Computed values

Within SevenNet-0+D3(BJ) (machine-learned potential), CsZnSb (P63/mmc) is found to have a lowest optical phonon frequency at Γ (imaginary shown as negative) of 21.21 1/cm. Within DFT (PBEsol), Sc<sub>2</sub>RuNi (P4/mmm, #123) (remark: doubtful) is found to have a DOS within ~0.2 eV of E<sub>F</sub> of 0.413 states/eV per atom and an average Fermi velocity of 3.862 10⁵ m/s.